Simulation summary

Formula, Space group, Case, Theory, Remark, Surface energy per unit area [J m⁻²]
PbAs2Po4, C2/m, (001) surface, r²SCAN+rVV10, -, 0.26
monoclinic La₄GeI₅(201) slab, "C2/m, no. 12", -, r²SCAN+rVV10, -, 0.34
hexagonal Nb₄As₃N(101̄0) slab, "P6₃/mmc, no. 194", -, DFT-r2SCAN, -, 1.84
cubic ScAgSe₂(311) slab, "Fd3̄m, no. 227", -, DFT-r2SCAN, perhaps lowered by a distortion, 0.50
orthorhombic MnZnS₂(110) slab, "Pmc2₁, no. 26", -, DFT-r2SCAN, -, 0.53
tetragonal ordered Zr₀.₅Ti₀.₅N(001) slab, "I4₁/amd, no. 141", -, DFT-r2SCAN, -, 1.48
Cs2Sn2Te5, C2/c, (010) surface, r²SCAN+rVV10, -, 0.18
monoclinic WV₂Bi₂Cs₂O₁₂(010) slab, "C2/c, no. 15", -, DFT-PBEsol, may be polar, 0.48
cubic Ru₂LiSi(331) slab, "Fm3̄m, no. 225", -, DFT-r2SCAN, -, 2.01
orthorhombic ZnSi₃P₂(110) slab, "Cmc2₁, no. 36", -, DFT-r2SCAN, -, 0.75
Co7ZnB4, Amm2, (011) surface, DFT-r2SCAN, -, 2.33
orthorhombic ReTa₃(011) slab, "Immm, no. 71", -, DFT-r2SCAN, -, 3.23